Simulation summary

With r²SCAN+D3(BJ), we obtain for a sheet of NbSn2S6 an E_vac − E_F of 6.12 eV. With GAM, we obtain for VMo₂CrN₄(112̄0) surface [P3m1, No. 156] (6.9 Å thick film) an E_vac − E_F of 4.01 eV. With HSE06, we obtain for LaAuGaAl₂(100) surface [Imm2, No. 44] (6.5 Å thick film) an E_vac − E_F of 3.92 eV. With PBEsol, we obtain for Pd₂GeSi(110) surface [P4mm, No. 99] (4.8 Å thick film) an E_vac − E_F of 4.81 eV. With PBEsol, we obtain for CaBi(101̄0) surface [P6₃/mmc, No. 194] (16.8 Å thick film) (remark: doubtful) an E_vac − E_F of 2.85 eV. With HSE06, we obtain for BaMg₂Au(001) surface [Cmcm, No. 63] (16.8 Å thick film) an E_vac − E_F of 3.15 eV. With HSE12s, we obtain for a (110) film of Ru4CuAl5 (about 9 Å thick ({310} on the underlying cubic axes), with Pt for the outermost Ru) an E_vac − E_F of 4.38 eV. With PBEsol, we obtain for the (101) surface of NaPoSe2 [I41/amd] (10.7 Å film) an E_vac − E_F of 3.90 eV. Calculations on PtAuAg₂(110) surface [Pmm2, No. 25] (6.9 Å thick film) with vdW-DF-cx (remark: doubtful: the k-mesh, or the interpolation on it, may be too coarse) yield an E_vac − E_F of 5.05 eV. Calculations on the (110) surface of WRu2Si [P4/mmm] (6.0 Å film) with HSE06 yield an E_vac − E_F of 4.80 eV. Calculations on Cs₂Te₃(100) surface [Immm, No. 71] (6.6 Å thick film) with PBEsol yield an E_vac − E_F of 3.77 eV. Calculations on the (001) surface of La2Sb [Pnma] (5.2 Å film) with r2SCAN yield an E_vac − E_F of 2.79 eV. Calculations on Ti₄CuBi₂(101) surface [I4/mcm, No. 140] (10.9 Å thick film) with PBEsol yield an E_vac − E_F of 3.86 eV. With MVS, we obtain for the (001) surface of TaPt [Pmma] (5.0 Å film) an E_vac − E_F of 4.19 eV. Calculations on the (100) surface of Zr3Nb2N5 [C2/m] (13.8 Å film) with PBEsol yield an E_vac − E_F of 4.48 eV. Calculations on the (110) surface of VTaNbC3 [I4mm] (8.7 Å film) with PBEsol yield an E_vac − E_F of 3.82 eV. Calculations on BaIr₂As₂(100) surface [I4/mmm, No. 139] (6.1 Å thick film) with MS-PBEl yield an E_vac − E_F of 3.79 eV. Calculations on a (11-20) film of BaLaPd2Ga2 (about 9 Å thick, with Pb for the outermost Ga) with HSE06 (remark: doubtful: this k-mesh is coarse for a metal) yield an E_vac − E_F of 3.51 eV. With HSE12s, we obtain for Co₄PtNi₈(100) surface [C2/m, No. 12] (3.9 Å thick film) (remark: doubtful: the cells may be in different spin or electronic states, so their differences needn't come from the stated change) an E_vac − E_F of 3.72 eV. Calculations on Pt₄Pd₅Ge₄(101) surface [I4/m, No. 87] (3.7 Å thick film) with PBEsol yield an E_vac − E_F of 4.73 eV. Calculations on ZrTi₂Nb₂N₅(110) surface [I4mm, No. 107] (4.4 Å thick film) with PBEsol yield an E_vac − E_F of 2.98 eV. Calculations on Ca₅Zn₄Ge(110) surface [P4/mmm, No. 123] (7.6 Å thick film) with PBEsol yield an E_vac − E_F of 3.16 eV. With PBEsol, we obtain for Pd₂Ni(100) surface [I4/mmm, No. 139] (4.1 Å thick film) an E_vac − E_F of 4.78 eV. Calculations on the (11-20) surface of BaPdZnAl [R3m] (10.9 Å film) with PBEsol yield an E_vac − E_F of 2.99 eV. Calculations on RbK₂P(110) surface [Fm3̄m, No. 225] (8.4 Å thick film) with LDA (remark: doubtful) yield an E_vac − E_F of 2.78 eV. Calculations on Pd₂Te₃(112̄0) surface [R3̄, No. 148] (10.6 Å thick film) with r2SCAN yield an E_vac − E_F of 5.04 eV. Calculations on Hf₄Sb₂AsP(112̄0) surface [P3̄m1, No. 164] (5.7 Å thick film) with r2SCAN yield an E_vac − E_F of 4.11 eV. Calculations on ScCrAs₂(112̄0) surface [R3̄m, No. 166] (5.6 Å thick film) with mBEEF yield an E_vac − E_F of 4.53 eV. With HSE06, we obtain for CaYPd₄Al₂(112̄0) surface [P6̄m2, No. 187] (4.3 Å thick film) an E_vac − E_F of 3.65 eV. Calculations on a (10-10) film of Mg5Cu (about 9 Å thick ({11-20} on the underlying hexagonal axes)) with TM yield an E_vac − E_F of 3.53 eV. With r²SCAN+SOC, we obtain for the (100) surface of LaAu2ZnGa [I-4m2] (8.6 Å film) an E_vac − E_F of 3.78 eV. With PBEsol, we obtain for Cl replacing Se (site 7 of 7) in a sheet of Sn₄SSe₇ (1 of 21 replaced) (remark: doubtful) an E_vac − E_F of 5.09 eV.